Simulation summary

We ran r2SCAN on Ba2PtAu in P2_1/m and found that its average QTAIM atomic volume of Ba is 28.3 Å3, its average QTAIM atomic volume of Pt is 35.1 Å3 and its average QTAIM atomic volume of Au is 34.2 Å3.